First-principles data

compound & symmetry & system & method & remark & density of states within about 0.4 eV of the Fermi level [states/eV per atom] \\
\hline
hexagonal Zr$_5$GeSb$_3$ & P6$_3$/mcm & Al incorporated on the Ge sublattice, 1 out of 4 & optPBE-vdW & - & 0.481 \\
tetragonal Au$_5$AgGa & P4/mmm & neutral Ga-on-Ag antisite defect, cell size N$_{atoms}$ = 28 & HSE06 & - & 0.257 \\
Ti2ZrMoC4 & R3m & - & r2SCAN & - & 0.265 \\
trigonal TiNb$_5$Al$_2$C$_4$ & P3m1 & - & r2SCAN+D3(BJ) & - & 0.297 \\
anti-ThCr2Si2-type La$_2$BiO$_2$ & - & Cl incorporated on the O sublattice, 1 out of 10 & r2SCAN & doubtful: the average over energy may be far from the value at the Fermi level itself, and can even change the other way & 0.139 \\
hexagonal SrCu$_3$Ge$_2$ & P6$_3$/mmc & - & HISS & - & 0.318 \\
orthorhombic MoP$_2$ (molybdenum diphosphide) & Cmc2$_1$ & As incorporated on the Mo sublattice, 25% As-doped & r2SCAN & - & 0.261 \\
rhombohedral Mg$_2$Ta$_2$Ir$_3$ & R$\bar{3}$m & - & HISS & - & 0.271 \\